Formula & Space group & Case & Method & Mean nearest-neighbour distance [angstrom] & Film thickness (nucleus to nucleus) [angstrom] & Smallest interatomic separation [angstrom] \\
\hline
LaRuNiAs$_{2}$ & No. 129 & (100) surface plane, film 8.5 angstroms in thickness & r²SCAN & 2.508 & 6.874 & 2.288 \\